individual platinum atom adsorbed on Si(111) whose outermost atoms are each terminated by one hydrogen atom by r2SCAN+rVV10 => nearest-neighbor Si distance at the saddle point of the minimum-barrier hop 2.24 Å, height above the topmost atom of the clean surface at the saddle point of the lowest-barrier hop -0.69 Å, absolute value of the Hirshfeld-projected spin moment on the adatom, easiest-hop TS 0.00 Bohr magnetons
single Cu_ad on clean NiSi(010) (standard Pnma setting, b shorter than a and c) by r2SCAN+rVV10 (remark: the adatom is metastable, as it's lower once it enters or rearranges the surface; the thin slab distorts; the surface is metastable, as it has a lower form) => shortest adatom–Si bond length at the global-minimum site 2.28 Å, perpendicular height over the clean surface's highest atom, in the most favorable site 0.61 Å, Bader charge at the most stable site -0.06 e, absolute value of the Hirshfeld-projected spin moment on the adatom, most stable site 0.00 Bohr magnetons
single W adatom on W(110) with a 3:1 W:Si mixed surface layer by r2SCAN+rVV10 (remark: the added element's arrangement is assumed) => shortest adatom–Si bond length at the global-minimum site 2.39 Å, perpendicular height over the clean surface's highest atom, in the most favorable site 1.43 Å, Bader charge at the most stable site -0.32 e, absolute value of the Hirshfeld-projected spin moment on the adatom, most stable site 0.00 Bohr magnetons